Calculated properties

## H4NTe2 (space group I-42m, tetragonal)
r2SCAN+rVV10 results
N 2p orbital occupancy per atom: 4.1
centre of gravity of the occupied N 2p states with respect to the Fermi energy: -10.56 eV
H 1s orbital occupancy per atom: 0.5
centre of gravity of the occupied H 1s states with respect to the Fermi energy: -10.58 eV
Te 5s orbital occupancy per atom: 1.9
centre of gravity of the occupied Te 5s states with respect to the Fermi energy: -11.06 eV

## Au2InLa (space group P63/mmc, hexagonal)
r²SCAN results
L* (CIELAB colour): 75
CIE a*: 2
yellowness (b*): 9
metric chroma C*ab: 10